Computed values

formula, system, theory, remark, quadrupole coupling C_Q of ¹⁷O [MHz]
"InGaZnO4 (amorphous, low density, 4.75 g/cm³)", "O atom (bonded to 1 In and 2 Ga; 2.92 Å from the defect) at an O vacancy (charge 0; the missing O was bonded to 3 In; nearest metals In at 1.8 Å, In at 1.9 Å, In at 2.3 Å, Ga at 3.2 Å and Zn at 3.6 Å)", LAK on r²SCAN geometries, such values missed their lab check; a learned potential made the glass, 5.66